Computed values

Formula & System & Functional & Remark & Result \\
\hline
solid Cr(py)(CO)3 & molecular crystal, space group P21/c, 4 formula units per primitive cell & r2SCAN-D4//rev-vdW-DF2 & the same calculation in rev-vdW-DF2 missed its lab check on differences between like compounds & ΔE_sub (static, no vibrations) 100.1 kJ mol⁻¹; latent heat of sublimation at 298 K 93.7 kJ mol⁻¹; static sublimation energy (D4 dispersion term only) 48.6 kJ mol⁻¹ \\
solid Mn(C13H19)(CO)2 (C13H19 has SMILES C=CCCc1c(C)c(C)c(C)[c-]1C) & molecular crystal, sp. gr. P21/c, Z(primitive) = 4, assumed isotypic with the Re analogue & r2SCAN+rVV10//rev-vdW-DF2 & the same calculation in rev-vdW-DF2 missed its lab check on differences between like compounds & ΔE_sub (static, no vibrations) 115.0 kJ mol⁻¹; latent heat of sublimation at 298 K, estimated by subtracting 2RT from the static energy 110.0 kJ mol⁻¹ \\
solid Ni(C9H21Si2)2 (C9H21Si2 has SMILES C[Si](C)(C)C=C[CH-][Si](C)(C)C) & molecular crystal, space group P-1 & r2SCAN-D4//rev-vdW-DF2 & the same calculation in rev-vdW-DF2 missed its lab check on differences between like compounds & ΔE_sub (static, no vibrations) 109.0 kJ mol⁻¹; latent heat of sublimation at 298 K 105.9 kJ mol⁻¹; static sublimation energy (D4 dispersion term only) 84.3 kJ mol⁻¹ \\
solid Pr(C5H4SiMe3)3 (C5H4SiMe3 has SMILES C[Si](C)(C)c1cc[cH-]c1) & molecular crystal, space group 61 (Pbca), unit cell of 8 formula units & r2SCAN-D4//rev-vdW-DF2 & the same calculation in rev-vdW-DF2 missed its lab check on differences between like compounds & ΔE_sub (static, no vibrations) 128.1 kJ mol⁻¹; latent heat of sublimation at 298 K, estimated by subtracting 2RT from the static energy 123.1 kJ mol⁻¹; static sublimation energy (D4 dispersion term only) 94.9 kJ mol⁻¹ \\
solid Fe(C17H29)(C17H23) (C17H29 has SMILES CC(C)(C)c1cc(C(C)(C)C)[c-](C(C)(C)C)c1, C17H23 has SMILES CC(C)(C)c1c[c-](C(C)(C)C)c2ccccc12) & P21/c molecular crystal with 4 formula units in the primitive unit cell & r2SCAN+rVV10//rev-vdW-DF2 & the same calculation in rev-vdW-DF2 missed its lab check on differences between like compounds & ΔE_sub (static, no vibrations) 153.0 kJ mol⁻¹; latent heat of sublimation at 298 K, estimated by subtracting 2RT from the static energy 148.1 kJ mol⁻¹ \\
solid Fe(C13H12O) (C13H12O has SMILES [O-]C(CC[c-]1cccc1)=C1C=CC=C1) & molecular crystal, space group P21/c, 4 formula units per primitive cell & r2SCAN-D4//rev-vdW-DF2 & the same calculation in rev-vdW-DF2 missed its lab check on differences between like compounds & ΔE_sub (static, no vibrations) 105.8 kJ mol⁻¹; latent heat of sublimation at 298 K, estimated by subtracting 2RT from the static energy 100.8 kJ mol⁻¹; static sublimation energy (D4 dispersion term only) 57.7 kJ mol⁻¹ \\
sublimation 1/2 Zn2(C6H19N4Si)2(hmds)2(s) → ZnC12H37N5Si3(g) (C6H19N4Si has SMILES CN(C)[Si]([NH-])(N(C)C)N(C)C) & P21/c molecular crystal with 2 formula units in the primitive unit cell & PBE0-D4//rev-vdW-DF2 & the same calculation in rev-vdW-DF2 missed its lab check on differences between like compounds & ΔE_sub (static, no vibrations) 151.7 kJ mol⁻¹; latent heat of sublimation at 298 K, estimated by subtracting 2RT from the static energy 146.7 kJ mol⁻¹ \\
sublimation 1/2 Li2(C11H26N3)2(s) → LiC11H26N3(g) (C11H26N3 has SMILES CN(C)CCN(C)CC[N-]C(C)(C)C) & molecular crystal in P21/c with Z = 4 in the primitive cell, ordered approximant of a disordered structure & rev-vdW-DF2 & this method missed its lab check on differences between like compounds; this functional's sublimation energies depend on the pseudopotentials & ΔE_sub (static, no vibrations) 137.1 kJ mol⁻¹; latent heat of sublimation at 298 K, estimated by subtracting 2RT from the static energy 132.1 kJ mol⁻¹ \\
solid In(C8H18PS2)3 (C8H18PS2 has SMILES CC(C)CP(=S)([S-])CC(C)C) & R3̄ molecular crystal with 2 formula units in the primitive unit cell & r2SCAN-D4//rev-vdW-DF2 & the same calculation in rev-vdW-DF2 missed its lab check on differences between like compounds & ΔE_sub (static, no vibrations) 179.3 kJ mol⁻¹; latent heat of sublimation at 298 K 176.5 kJ mol⁻¹; static sublimation energy (D4 dispersion term only) 123.4 kJ mol⁻¹ \\
solid Y(phen)(acac)3 & molecular crystal, space group P21/c, 4 formula units per primitive cell, hypothetical packing copied from the Er analogue & r2SCAN-D4//rev-vdW-DF2 & the same calculation in rev-vdW-DF2 missed its lab check on differences between like compounds & ΔE_sub (static, no vibrations) 183.5 kJ mol⁻¹; latent heat of sublimation at 298 K, estimated by subtracting 2RT from the static energy 178.6 kJ mol⁻¹; static sublimation energy (D4 dispersion term only) 103.1 kJ mol⁻¹ \\
sublimation 1/3 Cu3(C4H2F3N2)3(s) → CuC4F3H2N2(g) (C4H2F3N2 has SMILES FC(F)(F)c1cc[n-]n1) & P21/c molecular crystal with 8 formula units in the primitive unit cell & PBE0-D4//rev-vdW-DF2 & the same calculation in rev-vdW-DF2 missed its lab check on differences between like compounds & ΔE_sub (static, no vibrations) 316.7 kJ mol⁻¹; latent heat of sublimation at 298 K, estimated by subtracting 2RT from the static energy 311.8 kJ mol⁻¹ \\
solid In(C9H15O2)3 (C9H15O2 has SMILES CCCCC(C(C)=O)=C(C)[O-]) & molecular crystal, sp. gr. P1̄, Z(primitive) = 2, assumed isotypic with the Co analogue & r2SCAN-D4//rev-vdW-DF2 & the same calculation in rev-vdW-DF2 missed its lab check on differences between like compounds & ΔE_sub (static, no vibrations) 174.1 kJ mol⁻¹; latent heat of sublimation at 298 K, estimated by subtracting 2RT from the static energy 169.2 kJ mol⁻¹; static sublimation energy (D4 dispersion term only) 109.1 kJ mol⁻¹ \\
sublimation Hf2(C7H17N2O)2(OEt)6(s) → Hf2(C7H17N2O)2(OEt)6(g) (C7H17N2O has SMILES CN(C)CC([O-])CN(C)C) & P1̄ molecular crystal, 2 f.u. per primitive unit cell, hypothetical packing using the Ti analogue as template, disorder reduced to one ordered configuration & r2SCAN+rVV10//rev-vdW-DF2 & the same calculation in rev-vdW-DF2 missed its lab check on differences between like compounds & ΔE_sub (static, no vibrations) 205.6 kJ mol⁻¹; latent heat of sublimation at 298 K, estimated by subtracting 2RT from the static energy 200.7 kJ mol⁻¹ \\
solid Al(C9H16NO2)3 (C9H16NO2 has SMILES CCOCCN=C(C)C=C(C)[O-]) & molecular crystal, sp. gr. P21/c, Z(primitive) = 4, assumed isotypic with the Ga analogue & r2SCAN-D4//rev-vdW-DF2 & the same calculation in rev-vdW-DF2 missed its lab check on differences between like compounds & ΔE_sub (static, no vibrations) 150.8 kJ mol⁻¹; latent heat of sublimation at 298 K, estimated by subtracting 2RT from the static energy 145.8 kJ mol⁻¹; static sublimation energy (D4 dispersion term only) 104.4 kJ mol⁻¹ \\
solid BiNi(thd)2(hfac)3 & molecular crystal in P1̄ with Z = 2 in the primitive cell, ordered approximant of a disordered structure & rev-vdW-DF2 & this method missed its lab check on differences between like compounds; this functional's sublimation energies depend on the pseudopotentials & ΔE_sub (static, no vibrations) 192.5 kJ mol⁻¹; latent heat of sublimation at 298 K, estimated by subtracting 2RT from the static energy 187.5 kJ mol⁻¹; negative of the intermolecular lattice energy 207.6 kJ mol⁻¹; energy change on relaxing an isolated molecule from its crystal geometry -15.1 kJ mol⁻¹ \\
solid Ta(C5H15N2Si)2(NHtBu)(NtBu) (C5H15N2Si has SMILES CN(C)[N-][Si](C)(C)C) & P21/c molecular crystal, 4 f.u. per primitive unit cell, hypothetical packing using the Nb analogue as template, disorder reduced to one ordered configuration & r2SCAN+rVV10//rev-vdW-DF2 & the same calculation in rev-vdW-DF2 missed its lab check on differences between like compounds & ΔE_sub (static, no vibrations) 135.7 kJ mol⁻¹; latent heat of sublimation at 298 K, estimated by subtracting 2RT from the static energy 130.8 kJ mol⁻¹ \\